{"formula": "NbW", "sg": "P4/nmm", "case": "(100) surface plane, 11.3 Å thick film", "xc": "DFT-LDA", "density of states N(E) averaged over approximately EF ± 0.2 eV [states/eV per atom]": 0.819}
{"formula": "Ta5Te2", "sg": "I4/mmm", "case": "sheet, 1 layer", "xc": "r2SCAN+D3(BJ)-ATM", "density of states N(E) averaged over approximately EF ± 0.2 eV [states/eV per atom]": 0.599}
{"formula": "Cu₂LaSbSn", "case": "(110)-oriented slab, film thickness ca. 9 Å, Miller indices {100} in the underlying tetragonal lattice, Ag substitution at the outermost Cu positions", "xc": "GGA-PBEsol", "remark": "doubtful", "density of states N(E) averaged over approximately EF ± 0.2 eV [states/eV per atom]": 0.442}
{"formula": "Nb₂S₆Se₄Sn₃", "sg": "Cm", "case": "2D sheet, 2-layer slab", "xc": "r2SCAN+D3(BJ)", "remark": "doubtful", "ionisation energy [eV]": 5.66}
{"formula": "Ca2Ir4Ga3Sn", "sg": "P-4m2", "xc": "TPSS", "density of states N(E) averaged over approximately EF ± 0.4 eV [states/eV per atom]": 0.413}
{"formula": "Al₄ScY₅", "sg": "P4/mmm", "case": "(110) surface plane, 5.0 Å thick film", "xc": "BEEF-vdW", "remark": "doubtful", "density of states N(E) averaged over approximately EF ± 0.2 eV [states/eV per atom]": 1.128}
{"formula": "YbTaO4", "sg": "P2/c", "case": "(010) surface, 16.0 Å film", "xc": "HSE06 hybrid DFT", "remark": "doubtful: it includes the strain energy of another functional's geometry", "γ_surf [J m⁻²]": 0.68}
{"formula": "Na2InGaSe4", "sg": "I-4", "case": "(100) surface, 13.4 Å film", "xc": "GGA-PBEsol", "ionisation energy [eV]": 5.64}
{"formula": "NbNi₂Zn₃", "sg": "P4/mmm", "case": "Al_Ni center, sublattice concentration 1/8", "xc": "GGA-PBEsol", "density of states N(E) averaged over approximately EF ± 0.4 eV [states/eV per atom]": 0.557}
{"formula": "CoPtW₂", "sg": "I4/mmm", "case": "(100) surface plane, 7.5 Å thick film", "xc": "GGA-PBEsol", "density of states N(E) averaged over approximately EF ± 0.2 eV [states/eV per atom]": 0.899}
{"formula": "RbLiCl2", "sg": "P4/nmm", "case": "(100) surface, 11.8 Å film", "xc": "v2-sregTM", "CBM depth below vacuum [eV]": 1.44}
{"formula": "NaAgC2", "sg": "P4/mmm", "xc": "PET-OMAD-S (machine-learned potential)", "bulk elastic modulus [GPa]": 41}